Computed values

| Formula | Symmetry | System | Functional | Remark | Result |
|---|---|---|---|---|---|
| Ti3Ge2 | P4/mbm, tetragonal | - | r2SCAN | the magnetic order is undecided | net magnetic moment 0.00 μB/atom |
| Cu2CdSiSe2S2 | Pmn2_1, orthorhombic | - | HSE06 | - | calculated band gap 1.84 eV |
| ZrRhCu | P4/nmm, tetragonal | - | r2SCAN | - | ratio of the second-greatest to the greatest of the three principal plasma energies 1; share of sunlight that a flat surface absorbs 46 %; transmittance of daylight through a film 10 nm thick 26 %; plasmonic quality −ε1/ε2 at 633 nm 0.00; reflectance at 633 nm 41 %; contrast of the reflectance between polarisations at 633 nm 15 points |
| Zr2TcIn | P4/mmm | - | r2SCAN | - | shear modulus 61 GPa; Young's modulus 158 GPa |
| BaYZn2Ge2 | P-3m1, trigonal | spin-orbit: if heavy | anisotropic Eliashberg theory in r²SCAN | - | superconducting temperature by anisotropic Eliashberg theory in r2SCAN, with any correction for spin-orbit coupling 2.4 K |
| SrFeP2O7 | P2_1/c, monoclinic | - | r²SCAN+U | - | formation energy -2.69 eV/atom |
| RbDy2Cl7 | Pnma, orthorhombic | - | HSE06 | 4f levels left out | calculated band gap 5.82 eV |
| Sr3AlSbO7 | I4mm | - | HSE06 | - | volume 13.1 Å³/atom |
| Al2SeO6(100) | P4_2/mnm, tetragonal | - | r2SCAN | - | surface energy 1.25 J/m2 |
| ordered HfSe1.5S1.5 | Pm, monoclinic | - | r²SCAN+D4 | - | lattice thermal conductivity in r2SCAN with dispersion forces at 300 K in the best direction 16.5 W/(m K) |
| ScAl2CON | P3m1, trigonal | - | rev-vdW-DF2 | - | volume 11.6 Å³/atom |
| PrMgTl | P-62m, hexagonal | - | r²SCAN, with independent particles | - | film's extinction coefficient k at 248 nm 2.47; film's refractive index n at 248 nm 1.36 |
| ilmenite-type CuVO3 | R-3, rhombohedral | - | derived from AMSET without the carriers' screening of phonons (r²SCAN's bands fitted to HSE06's, with spin-orbit coupling), and from the phonons' Boltzmann equation (r²SCAN+U) | - | peak figure of merit with electrons at 300 K for the calculated lattice 0.127 |
| Hf2ZnN | Cmcm, orthorhombic | - | r²SCAN, from the Fermi surface | - | mean plasma frequency 3.48 eV |
| Ba4PtO6 | R-3c, rhombohedral | - | r²SCAN0 | - | static dielectric constant 16.1 |
| HoPt4(011) | Imma, orthorhombic | - | r2SCAN | - | surface energy 1.82 J/m2 |